DFT results

When Ir2Mg3 (#139) is calculated with PBEsol, the calculated density is 9.74 g/cm^3, the decomposition energy (negative if stable) is 76 meV atom⁻¹ and the N(EF) is 0.36 per eV per atom.